Calculated properties

Within DFT (r2SCAN), the (101) face of orthorhombic Zr4Ga2S (#55) is found to have an electron work function of 3.30 eV.

Within DFT (r2SCAN), the (132) face of orthorhombic Y6CdTl5 (#65) is found to have an electron work function of 3.63 eV.

The (0001) surface of Hf2ZrC2 (R-3m) was studied in DFT (r2SCAN), where its electron work function equals 4.74 eV.

Within DFT (r2SCAN), the (105) face of tetragonal Sc4Zn (#139) is found to have an electron work function of 3.74 eV.

Within DFT (r2SCAN), the (010) face of orthorhombic Nb4Cr2Si5 (#72) is found to have an electron work function of 4.24 eV.

Within DFT (r2SCAN), the (105) face of orthorhombic LaTi2N2 (#71) is found to have an electron work function of 2.65 eV.

The (01-12) face of rhombohedral Pd3C (#167) was studied in DFT (r2SCAN), where its electron work function equals 4.55 eV.

Within DFT (r2SCAN), the (001) surface of HfSiSe (P4/nmm) is found to have an electron work function of 4.75 eV.

The (10-12) face of V2SnC MAX phase was studied in DFT (r2SCAN), where its electron work function equals 3.77 eV.

Within DFT (r2SCAN), the (102) face of orthorhombic Co2P (#62) is found to have an electron work function of 4.65 eV.

The (110) face of tetragonal WSi (#129) was studied in DFT (r2SCAN), where its electron work function equals 4.52 eV.

Within DFT (r2SCAN), the (211) surface of Cr8Re (I4/mmm) is found to have an electron work function of 4.24 eV.